Computed values

When Zr2Ge (space group #140) is calculated with HISS, the N(E) within ~0.2 eV of E_F is 0.385 states/eV per atom.

When CrRu2Ga (space group #225) is calculated with DFT-r2SCAN, the N(E) within ~0.2 eV of E_F is 1.083 states/eV per atom, the mean magnitude of the group velocity on the Fermi surface is 1.909 10⁵ m/s, the spin polarization near E_F is 77.29 % and the highest spin moment of any atom is 1.951 μ_B.